Calculated properties

According to r2SCAN+rVV10, a freestanding ZrO$_{2}$ membrane with (011) faces and 8 cation layers, derived from the polar oIII polymorph (Pca2_1) (polar axis c, with 1 × (OH⁻ added on the positive face and H⁺ added on the negative face) per 38 Å² cell) (remark: not checked against measurements; the bare film is only metastable; sensitive to the arrangement of H) has a change in ionization potential relative to the bare film (from the bulk VBM, averaged over both surfaces) of 0.50 eV. At the DFT (PBEsol) level, the band of the O-H stretch of weakly hydrogen-bonded OH bonded to Si (the lower in wavenumber of 2 such; one mode per cell) at the reacting site after the step O-MoOCl3* + H2O → O-MoOCl2(OH)* + HCl (earlier: MoOCl4 binds at O-H and loses Cl as HCl) on α-cristobalite SiO2(101) with 4.9 single silanols per nm² (1.6 nm² cell) (remark: such values missed their lab check in r2SCAN+rVV10; the product may have lower forms) shows a harmonic frequency of 3459 1/cm. According to ωB97M-V/C-PCM//B3LYP-D4, the aqueous cleavage of the B-O bond of B(OH)F-OSi(OH)3 (a cluster model of borosilicate glass) by F⁻ with NH4⁺ (3 further explicit waters, etchant at 1 mol/L, its parts already together, associative path) (remark: this method missed its lab check) has a Gibbs free energy of the reactant complex relative to the separated reactants at 25 °C of 9.9 kJ mol⁻¹, a ΔG of the first intermediate (adduct) vs. separated reactants at 25 °C of -34.4 kJ mol⁻¹, a ΔG of the second intermediate vs. separated reactants (adduct, 25 °C) of 33.0 kJ mol⁻¹ and a G(product complex) − G(separated reactants) at 25 °C of -23.7 kJ mol⁻¹. At the r2SCAN+rVV10 level, the reaction C-C + HBr → C-Br + H-C of one molecule with one C-C bond in amorphous C$_{96}$H$_{54}$ (a-C:H, [H] = 36 at.%) (at one 1.58 Å bond picked for a low transition state, with the attacked C bonded to 1 H and 2 C, and the leaving C to 4 C at angles of 91°, 113° and 133° to the bond) (remark: this method missed its lab check on reaction energies; the glass is a bond-switching model; the search may have missed a lower form) shows a product-state energy with the free molecule plus empty glass as the zero of energy (negative = more stable) of -1.05 eV.